| Compound | Symmetry | Case | Theory | Remark | Result |
|---|---|---|---|---|---|
| Ru6Pt(100) slab | C2/m | 8.8 Å thick film | vdW-DF | - | work function 4.40 eV |
| Ta2MoGa | P4/mmm | - | PET-MAD-S 1.6 (machine-learned potential) | - | volume 16.5 Å³/atom |
| Nb3N2(0001) slab | R-3c | 10.3 Å thick film | GGA-PBEsol | - | surface energy 2.79 J/m2 |
| TaWMo6 | P4/mmm | - | r2SCAN-L | - | density of states within about 0.4 eV of the Fermi level 0.507 states/eV per atom |
| ZrTi7N8 | Cmmm | S substituting for N (site 1 of 3), 1 in 16 | GGA-PBEsol | - | substitution energy 2.38 eV |
| FeIr2(11-20) slab | P-3m1 | 6.7 Å thick film | vdW-DF-cx | doubtful: it includes the strain energy of another functional's geometry | surface energy 3.55 J/m2 |
| Ti2PtSi2 | P4/mbm | - | PET-MAD-S 1.6 (machine-learned potential) | - | elastic constant C44 109.1 GPa; Poisson's ratio (Hill average) 0.249; longitudinal speed of sound in a polycrystal 5.993 km/s; transverse speed of sound in a polycrystal 3.462 km/s; elastic Debye temperature 466.3 K |
| YBr3 | R-3 | - | HISS | - | mean electron mass 1.42 m_e |
| fergusonite LaNbO4 | - | Se at the Nb position (Se(Nb)), on 1 of 4 sublattice sites | GGA-PBEsol | - | net spin moment of the cell 1 μB; largest spin moment on one atom 0.251 μB |
| Cs2MoOF5 | I4mm | (100) surface, 6.4 Å film | SevenNet-l3i5+D3(BJ) (machine-learned potential) | - | surface energy 0.20 J/m2 |
| FeNi4Zn3 | P4/mmm | Ag at the Ni position (Ag(Ni)) (next to 4 Fe, 4 Ni and 4 Zn), dopant: Ag, 6.25% | r²SCAN | - | density of states within about 0.4 eV of the Fermi level 0.476 states/eV per atom; spin polarisation near the Fermi level -32.68 %; net spin moment of the cell 14.94 μB; largest spin moment on one atom 3.112 μB |
| Sc4AgCu2Ga(10-10) slab | R-3m | 6.7 Å thick film | GGA-PBEsol | - | density of states within about 0.2 eV of the Fermi level 0.986 states/eV per atom |
| CaCuIn2 | Cmcm | - | MACE-MPA-0 (machine-learned potential) | - | energy of formation -0.33 eV/atom |
| Al3PAsSb | P3m1 | S at the As position (S(As)) (site 1 of 2), on 1 of 8 sublattice sites | TM | doubtful: it includes the strain energy of another functional's geometry | substitution energy 0.00 eV |
| BaSrUNiO6 | F-43m | - | PET-OMat-S (machine-learned potential) | doubtful: the cell and its end members may not have kept one structure | energy of mixing from Ba2UNiO6 and Sr2UNiO6 in the Fm-3m structure 4.619 meV/atom |
| pseudolyonsite (Cu3V2O8) | - | - | SOGGA11 | not the ground state; doubtful: it includes the strain energy of another functional's geometry | energy of formation -1.14 eV/atom |
| Li2PdBr6 | P-31m | - | vdW-DF2 | - | shear modulus (Hill average) 4.59 GPa; Young's modulus (Hill average) 12.50 GPa; elastic constant C11 36.78 GPa; elastic constant C12 10.63 GPa; elastic constant C13 6.43 GPa |
| Mg4NbRh5 | P4/mmm | - | PET-OMAD-S (machine-learned potential) | - | volume 14.9 Å³/atom |
| CuSe2Br | P21/c | Cl at the Se position (Cl(Se)) (site 1 of 2), on 1 of 16 sublattice sites | r2SCAN+D3(BJ) | - | lattice constant a 7.784 Å; lattice constant b 4.843 Å; lattice constant c 11.85 Å; mean distance from the doped site to its 3 nearest neighbours 2.634 Å; change in volume per atom 0.004 % |
| IrAg2NiAl4 | Fmm2 | - | PBEsol+DMFT | - | theoretical band gap 0.00 eV |
| Co2AgAl2 | R3m | Pb substituting for Al (next to 3 Ag, 6 Al and 3 Co), 1 in 14 | GGA-PBEsol | - | density of states within about 0.4 eV of the Fermi level 0.823 states/eV per atom; spin polarisation near the Fermi level -36.77 %; net spin moment of the cell 11.34 μB; largest spin moment on one atom 1.358 μB |
| Sn3Ge8Si | Cm | - | r²SCAN | - | lattice constant a 15.45 Å; lattice constant b 4.142 Å; lattice constant c 9.912 Å |
| In2Al5As6Sb | Cm | neutral As antisite on the In site (As(In)) (next to 1 As and 3 Sb), 42-atom simulation cell | B1WC | - | theoretical widest gap near the Fermi level 1.124 eV; theoretical gap between filled and empty levels 1.124 eV |
| LaRu2SiAs | I4mm | neutral As vacancy (V(As)), relative to the pure elements, supercell of 25 atoms | r²SCAN | - | defect formation energy 4.72 eV |
| SrMgPdSi2(100) slab | I-4m2 | 6.3 Å thick film | HSE | doubtful: it includes the strain energy of another functional's geometry | surface energy 1.12 J/m2 |
| BaY2NiO5(100) slab | Immm | 7.5 Å thick film | MACE-MPA-0 (machine-learned potential) | not the ground state | surface energy 1.18 J/m2 |
| HfFePd6 | P4/mmm | - | GGA-PBEsol | - | density of states within about 0.4 eV of the Fermi level 0.712 states/eV per atom; spin polarisation near the Fermi level -30.42 %; largest spin moment on one atom 3.351 μB |
| Ag2SiTe3(010) slab | Cc | 19.9 Å thick film | r2SCAN+D3(BJ)-ATM | - | ionization energy 5.17 eV |
| ordered Ta0.5Nb0.5Ni4Al | P-4m2 | - | BEEF-vdW | doubtful: it includes the strain energy of another functional's geometry | energy of mixing from NbNi4Al and TaNi4Al in the F-43m structure -0.458 meV/atom |
| RhAs | Pnma | (100) surface, 8.4 Å film | HSE | - | density of states within about 0.2 eV of the Fermi level 0.344 states/eV per atom |
| ordered Bi2Sn0.5Si0.5O5 | Cm | - | LAK | doubtful: it includes the strain energy of another functional's geometry | energy of formation -1.80 eV/atom |
| TaW2S3Se3 | Cm | free-standing 2D crystal, 3 ML | LDA | - | density of states within about 0.2 eV of the Fermi level 0.352 states/eV per atom |